* pristine (001) facet of C54-type TiSi$_2$, surface Si atom (bonded to Si and 4 Ti, and to W of the adsorbate; level with the adsorbate-free surface's top heavy atom) beside intact adsorbed W(NtBu)2(NMe2)2, coverage 0.64 per nm²: r²SCAN on r²SCAN+rVV10 geometries (remark: the thin slab distorts; the surface is metastable, as it has a lower form; partly dissociated, with a bond stretched by over 18%; a bond of the surface opens) net Bader charge of the silicon atom in the ground state -0.58 e, Bader charge of Si with the core hole (hole charge included) -1.11 e
* rutile germanium oxide, silicon–aluminum complex (Si$_{\mathrm{Ge}}$–Al$_{\mathrm{Ge}}$), charge -1, atom: Si with 6 O at 1.76 to 1.85 Å, part of the defect: r2SCAN net Bader charge on Si in the ground state 3.25 e
* fluorinated m-HfO$_2$($\bar{1}$11) at a coverage of 18.3 F atoms nm⁻², Si atom (bonded to 3 H and N) of intact adsorbed SiH3(NiPr2), coverage 0.76 per nm²: r²SCAN on r²SCAN+rVV10 geometries (remark: the surface is metastable, as it has a lower form; a bond of the surface opens) net Bader charge of the silicon atom in the ground state 2.74 e, Bader charge of Si with the core hole (hole charge included) 2.08 e, Bader electron gain ΔN of the adsorbate in response to core ionization (overestimates the transferred charge) 0.12
* adsorbate-free Pt(111), Si atom (in Cl3Si; bonded to 3 Cl, and to Pt of the surface) of reacted SiHCl3 (split into Cl3Si (on Pt) and H (on Pt)), coverage 0.94 per nm²: r²SCAN on r²SCAN+rVV10 geometries (remark: other products may be lower) net Bader charge of the silicon atom in the ground state 2.64 e, Bader charge of Si with the core hole (hole charge included) 1.69 e, Bader electron gain ΔN of the adsorbate in response to core ionization (overestimates the transferred charge) 1.22
* 4H-carborundum, platinum interstitial (Pt$_{\mathrm{i}}$), 4H polytype, charge -2: r2SCAN Si Bader charge (one atom, 2.6 Å from the defect center) 2.72 e, C Bader charge (one atom, 2.8 Å from the defect center) -2.66 e, C Bader charge (one atom, 3.0 Å from the defect center) -2.79 e, Si Bader charge (one atom, 3.0 Å from the defect center) 2.73 e, Si Bader charge (one atom, 3.1 Å from the defect center) 2.71 e, q$_{Bader}$(C) for one atom 3.3 Å from the defect center (lower of 2 distinct values at this distance) -2.82 e
* Si(100)-2×1 surface saturated with H–Si–Si–OH dimers, all oriented the same way within a row, surface Si atom (bonded to H and 2 Si, and to P of the adsorbate; 1.5 Å below the adsorbate-free surface's top heavy atom) beside reacted PCl3 (split into Cl2P (on Si) and Cl (on Si)), coverage 0.85 per nm²: r²SCAN on r²SCAN+rVV10 geometries (remark: the surface is metastable, as it has a lower form; other products may be lower) net Bader charge of the silicon atom in the ground state 0.93 e, Bader charge of Si with the core hole (hole charge included) -0.37 e
* Cu$_2$O(111) (clean surface), Si atom (in Cl3Si; bonded to 3 Cl, and to O of the surface) of reacted SiCl4 (split into Cl3Si (on Cu and O) and Cl (on Cu)), coverage 0.81 per nm²: r²SCAN on r²SCAN+rVV10 geometries (remark: another termination may be more stable; the surface is metastable, as it has a lower form; includes a rearrangement of the slab; other products may be lower) net Bader charge of the silicon atom in the ground state 2.97 e
* dried amorphous SiO2, with strained, exposed Si and 1.4 free OH per nm², surface Si atom (bonded to 4 O, and to O of the adsorbate; 1.5 Å below the adsorbate-free surface's top heavy atom) beside intact adsorbed O3, coverage 0.69 per nm²: r²SCAN on r²SCAN+rVV10 geometries (remark: one small patch, and a learned potential made the glass; the surface is metastable, as it has a lower form; less sure, as electrons probably drifted into a level that the hole pulls down) Bader charge of Si with the core hole (hole charge included) 3.38 e
* In$_{0.5}$Ga$_{0.5}$As(110) (clean surface), Si atom (bonded to N and 3 C) of intact adsorbed SiMe3(NMe2), coverage 0.69 per nm²: r²SCAN on r²SCAN+rVV10 geometries (remark: the alloy is an ordered stand-in) net Bader charge of the silicon atom in the ground state 2.84 e, Bader charge of Si with the core hole (hole charge included) 2.07 e, Bader electron gain ΔN of the adsorbate in response to core ionization (overestimates the transferred charge) 0.14
* monoclinic ZrO2 (P21/c), Si on Zr's site next to Y on Zr's site, charge -1, atom: Si with 4 O at 1.64 to 1.70 Å, part of the defect: r2SCAN net Bader charge on Si in the ground state 3.15 e
* TaN(100) (cubic, clean, distorted), Si atom (bonded to O and 3 C) of intact adsorbed SiMe3(OMe), coverage 0.65 per nm²: r²SCAN on r²SCAN+rVV10 geometries (remark: the thin slab distorts; the surface is metastable, as it has a lower form; at best metastable, as a reacted form is lower; the hole is probably overscreened in this small cell) Bader charge of Si with the core hole (hole charge included) 2.11 e, Bader electron gain ΔN of the adsorbate in response to core ionization (overestimates the transferred charge) 0.53
* h-boron nitride, silicon–oxygen complex (Si$_{\mathrm{B}}$–O$_{\mathrm{N}}$), at the measured lattice, charge 0, atom: Si with 2 N at 1.75 Å and 1 O at 1.91 Å, part of the defect: r2SCAN net Bader charge on Si in the ground state 1.70 e
* bare hexagonal La2O3(0001), Si atom (in SiH3; bonded to 3 H, and to O of the surface) of reacted Si2H6 (split into SiH3 (on O) and SiH3 (on La)), coverage 0.83 per nm²: r²SCAN on r²SCAN+rVV10 geometries (remark: other products may be lower; a little less sure, as it converged slowly) Bader charge of Si with the core hole (hole charge included) 2.13 e, Bader electron gain ΔN of the adsorbate in response to core ionization (overestimates the transferred charge) 0.31
* platinum monosilicide (PtSi) (Pnma, No. 62), MnP-type structure, axes b < a < c: r2SCAN net Bader charge of Si on the site with 6 Pt and 2 Si nearest neighbors 1.19 e, net Bader charge of Pt on the site with 6 Si and 4 Pt nearest neighbors -1.19 e
* interstitial Si in amorphous W$_{39}$Si$_{23}$N$_{38}$, relaxed from the largest voids, mean over sites: r2SCAN (remark: a learned potential made the glass) Q$_B$(Si), relaxed site 1.30 e, Bader volume of Si at its equilibrium site 10.7 Å3, local magnetic moment of Si in the relaxed position 0 μB, shortest Si–X distance (X = any atom), relaxed geometry 1.78 Å
* adsorbate-free Ir(111), Si atom (bonded to 2 H and 2 N) of intact adsorbed SiH2(NEt2)2, coverage 0.63 per nm²: r²SCAN on r²SCAN+rVV10 geometries (remark: at best metastable, as a reacted form is lower; a charge-transfer final state, so the main line may lie higher) Bader charge of Si with the core hole (hole charge included) 2.42 e, Bader electron gain ΔN of the adsorbate in response to core ionization (overestimates the transferred charge) 0.50
* β-gallia (C2/m, No. 12), silicon–lithium complex (Si$_{\mathrm{Ga}}$–Li$_{\mathrm{Ga}}$), charge -1, on the Ga site with 4 O at 1.84 to 1.87 Å and the Ga site with 6 O at 1.94 to 2.07 Å, atom: Si with 4 O at 1.61 to 1.68 Å, part of the defect: r2SCAN net Bader charge on Si in the ground state 3.20 e
* rhombohedral perovskite lanthanum aluminum oxide, silicon–calcium complex (Si$_{\mathrm{Al}}$–Ca$_{\mathrm{La}}$), charge 0, atom: Si with 6 O at 1.79 to 1.83 Å, part of the defect: r2SCAN net Bader charge on Si in the ground state 3.22 e
* clean (0001) surface of β-Si$_3$N$_4$, surface Si atom (bonded to 3 N, and to C of the adsorbate; 0.1 Å below the adsorbate-free surface's top heavy atom) beside reacted C2H6 (split into C2H5 (on Si) and H (on N)), coverage 0.67 per nm²: r²SCAN on r²SCAN+rVV10 geometries (remark: the surface is metastable, as it has a lower form; other products may be lower) net Bader charge of the silicon atom in the ground state 2.96 e, Bader charge of Si with the core hole (hole charge included) 2.59 e
* Si$_{0.5}$Ge$_{0.5}$(100)-(2×1) with the dangling bond of every dimer atom saturated by one H, surface Si atom (bonded to H, Si and Ge, and to Cl of the adsorbate; 0.1 Å below the adsorbate-free surface's top heavy atom) beside reacted GaCl3 (inserted into a surface Ge-Si bond), coverage 0.82 per nm²: r²SCAN on r²SCAN+rVV10 geometries (remark: one random arrangement of the alloy; other products may be lower) net Bader charge of the silicon atom in the ground state 1.18 e, Bader charge of Si with the core hole (hole charge included) 0.33 e
* amorphous SiO2 between Pt(111) electrodes, Si atom (bonded to 2 O at 1.62 to 1.63 Å and 2 Pt at 2.29 to 2.33 Å; 2.1 Å into the amorphous SiO2 from the electrode's outer plane) in a stack: r2SCAN (remark: one small model of the interface; the stack has a lower, rebuilt form) ground-state net Bader charge on the silicon atom 2.81 e, number of extra electrons on the core-ionised atom in bands within approximately 1 eV of the Fermi level 0.03
* copper (Cu) (Fm$\bar{3}$m, No. 225), decohesion at a (100) layer of silicon atoms substituting for copper, 3.92 Si per nm² or 1 per 4 primitive cells of the plane, neutral cell, cut between atomic planes 1.79 Å apart, with Si in the crystal before cleaving: r2SCAN Bader charge on Si 0.12 e, shortest silicon-copper distance 2.528 Å